First-principles data

Task: estimate the PBE0-D3(BJ) result for the gas-phase reaction ScH3 + NH3 → ScH2(NH2) + H2 (remark: not checked against measurements).
Answer: reaction enthalpy at 298 K -117.7 kJ/mol and reaction entropy at 298 K and 1 bar -17 J/(mol K)

Q: What does PBE0-D3(BJ)//ωB97X-D3(BJ) give for the gas-phase DI process e⁻ + Si(NCO)2 → 2e⁻ + Si(NCO)⁺ + NCO (remark: not checked against measurements)?
A: The thermochemical threshold energy at 0 K is 11.72 eV.